According to r²SCAN+rVV10, a sheet of Sn2Ge2TeSe3 (remark: doubtful) has an ionization potential of 4.99 eV.